Computed values

amorphous In-Ga-Zn oxide (In:Ga:Zn = 1:4:1), O atom (bonded to 1 In, 1 Ga and 1 Zn; 3.83 Å from the defect) at an O vacancy (charge +2; the missing O was bonded to 2 Ga and 2 Zn; nearest metals Ga at 2.0 Å, Zn at 2.4 Å, Ga at 2.8 Å, Zn at 2.9 Å and Zn at 3.3 Å) | DFT (r2SCAN) (remark: not checked against measurements; a learned potential made the glass; without the cell's charged background, about 0.2 eV higher per unit of positive charge; with the core hole its sign may differ) | initial-state O 1s binding-energy shift (relative to its element's mean in the defect-free film): -0.23 eV | initial-state O 1s binding-energy shift (relative to the same atom without the defect): 0.21 eV
a-In-Ga-O (cation ratio In:Ga = 2:1), O atom (bonded to 2 In and 1 Ga; 3.19 Å from the defect) at an O vacancy (charge 0; the missing O was bonded to 1 In and 2 Ga; nearest metals In at 1.8 Å, Ga at 1.8 Å, Ga at 2.7 Å, Ga at 3.0 Å and In at 3.6 Å) | DFT (r2SCAN) (remark: not checked against measurements; a learned potential made the glass; the structure isn't a minimum in HSE06; it may ionize in a larger cell; with the core hole its sign may differ) | initial-state O 1s binding-energy shift (relative to its element's mean in the defect-free film): -0.49 eV | initial-state O 1s binding-energy shift (relative to the same atom without the defect): 0.07 eV
a-In-Zn-O (cation ratio In:Zn = 1:2), O atom (bonded to 2 In and 2 Zn; 3.84 Å from the defect) at interstitial H (charge -1; as a hydroxyl; nearest metals Zn at 2.3 Å, Zn at 2.5 Å, In at 2.6 Å, In at 2.6 Å and In at 2.8 Å) | DFT (r2SCAN) (remark: not checked against measurements; a learned potential made the glass; it may ionize in a larger cell; metals trap two of the electrons, and in HSE06 such forms are almost never as stable as charge +1; includes a lasting rearrangement of the glass; without the cell's charged background, about 0.2 eV higher per unit of positive charge; with the core hole its sign may differ) | initial-state O 1s binding-energy shift (relative to its element's mean in the defect-free film): -0.17 eV | initial-state O 1s binding-energy shift (relative to the same atom without the defect): 0.12 eV
non-crystalline In–Ga–Zn oxide with [In]:[Ga]:[Zn] = 2:1:3, O atom (bonded to 1 In and 3 Zn; 2.72 Å from the defect) at interstitial H (charge -1; as H on metal; nearest metals Zn at 1.5 Å, Zn at 1.8 Å, Zn at 1.9 Å, Zn at 2.9 Å and Zn at 3.4 Å) | DFT (r2SCAN) (remark: not checked against measurements; a learned potential made the glass; usually not the lowest form at this charge; includes a lasting rearrangement of the glass; without the cell's charged background, about 0.2 eV higher per unit of positive charge; with the core hole its sign may differ) | initial-state O 1s binding-energy shift (relative to its element's mean in the defect-free film): 0.51 eV | initial-state O 1s binding-energy shift (relative to the same atom without the defect): 0.01 eV
non-crystalline In–Ga–Zn oxide with [In]:[Ga]:[Zn] = 2:3:1, O atom (bonded to 3 Ga; 3.55 Å from the defect) at an O vacancy holding one H (charge -1; as H on metal; the missing O was bonded to 1 In, 1 Ga and 1 Zn; nearest metals In at 1.8 Å, Zn at 2.1 Å, Ga at 2.3 Å, In at 3.2 Å and In at 3.3 Å) | DFT (r2SCAN) (remark: not checked against measurements; a learned potential made the glass; it may ionize in a larger cell; metals trap two of the electrons, and in HSE06 such forms are almost never as stable as charge +1; includes a lasting rearrangement of the glass; without the cell's charged background, about 0.2 eV higher per unit of positive charge; with the core hole its sign may differ) | initial-state O 1s binding-energy shift (relative to its element's mean in the defect-free film): 0.41 eV | initial-state O 1s binding-energy shift (relative to the same atom without the defect): -0.11 eV
a-In-Zn-O (cation ratio In:Zn = 1:5), O atom (bonded to 1 In and 3 Zn; 3.73 Å from the defect) at interstitial H (charge +1; as a hydroxyl; nearest metals Zn at 2.3 Å, Zn at 2.4 Å, Zn at 2.5 Å, Zn at 2.5 Å and Zn at 2.8 Å) | DFT (r2SCAN) (remark: not checked against measurements; a learned potential made the glass; without the cell's charged background, about 0.2 eV higher per unit of positive charge; with the core hole its sign may differ) | initial-state O 1s binding-energy shift (relative to its element's mean in the defect-free film): -0.12 eV | initial-state O 1s binding-energy shift (relative to the same atom without the defect): -0.10 eV
amorphous Ga2O3, O atom (bonded to 3 Ga; 3.33 Å from the defect) at interstitial H (charge -1; as a hydroxyl; nearest metals Ga at 2.4 Å, Ga at 2.5 Å, Ga at 2.6 Å, Ga at 2.6 Å and Ga at 2.9 Å) | DFT (r2SCAN) (remark: not checked against measurements; a learned potential made the glass; metals trap two of the electrons; includes a lasting rearrangement of the glass; without the cell's charged background, about 0.2 eV higher per unit of positive charge; with the core hole its sign may differ) | initial-state O 1s binding-energy shift (relative to its element's mean in the defect-free film): 0.41 eV | initial-state O 1s binding-energy shift (relative to the same atom without the defect): -0.01 eV
a-In-Zn-O (cation ratio In:Zn = 1:3), O atom (bonded to 2 In and 2 Zn; 2.60 Å from the defect) at an O vacancy holding one H (charge -1; as H on metal; the missing O was bonded to 2 In and 1 Zn; nearest metals Zn at 1.9 Å, In at 2.1 Å, In at 2.2 Å, Zn at 2.6 Å and Zn at 2.9 Å) | DFT (r2SCAN) (remark: not checked against measurements; a learned potential made the glass; it may ionize in a larger cell; metals trap two of the electrons, and in HSE06 such forms are almost never as stable as charge +1; without the cell's charged background, about 0.2 eV higher per unit of positive charge; with the core hole its sign may differ) | initial-state O 1s binding-energy shift (relative to its element's mean in the defect-free film): -0.24 eV | initial-state O 1s binding-energy shift (relative to the same atom without the defect): -0.24 eV